{"compound": "Al2TbSi2", "space_group": "P-3m1, no. 164", "system": "(11-20) surface plane, 4.2 Å film", "method": "PBEsol", "magnetization M [Bohr magnetons per atom]": 1.15}
{"compound": "PtCo2Ir", "space_group": "R-3m, no. 166", "system": "(11-20) surface plane, 4.0 Å film", "method": "HSE06", "magnetization M [Bohr magnetons per atom]": 1.41}
{"compound": "Zn8Pt2Mn", "space_group": "Immm, no. 71", "method": "PBEsol", "remark": "not the ground state", "magnetization M [Bohr magnetons per atom]": 0.25}
{"compound": "Ni4Co4Mn", "space_group": "I4/mmm, no. 139", "system": "(100) surface plane, 14.8 Å film", "method": "HSE12", "magnetization M [Bohr magnetons per atom]": 1.72}